Formula  Case  Theory  Remark  Result
a-InGaO (In:Ga = 1:2)  O atom (bonded to 1 In and 2 Ga; 3.31 Å from the defect) at interstitial H (charge -1; as H on metal; nearest metals Ga at 1.8 Å, In at 2.0 Å, In at 2.7 Å, Ga at 3.2 Å and In at 3.4 Å)  HSE06 on r2SCAN geometries  such values missed their lab check; a learned potential made the glass; usually not the lowest form at this charge  ¹⁷O NMR quadrupolar coupling parameter C_Q 5.48 MHz
amorphous In-Zn oxide (In:Zn = 2:1)  O atom (bonded to 4 In; 2.96 Å from the defect) at interstitial H (charge +1; as a hydroxyl; nearest metals In at 2.6 Å, In at 2.7 Å, In at 2.7 Å, Zn at 2.8 Å and In at 2.9 Å)  r2SCAN meta-GGA  such values missed their lab check; a learned potential made the glass; includes a lasting rearrangement of the glass  ¹⁷O NMR quadrupolar coupling parameter C_Q 2.71 MHz; asymmetry parameter of the nuclear quadrupole interaction 0.82